First-principles data

Formula & Symmetry & Method & Elastic stiffness constant C$_{46}$ [GPa] \\
\hline
monoclinic V$_2$W$_2$Cr & C2/m & r2SCAN & -15.9 \\